First-principles data

compound	symmetry	method	RI (long-wavelength limit)	ε_inf	real part of the complex refractive index at 589 nm	long-wavelength birefringence	birefringence at a wavelength of 589 nm	direct absorption onset at α = 1 μm⁻¹ [eV]
Fe2TlCsI8	P-3, no. 147	r²SCAN+U+rVV10 shifted to the HSE06 gap	2.18	4.74	2.96	0.015	0.176	2.04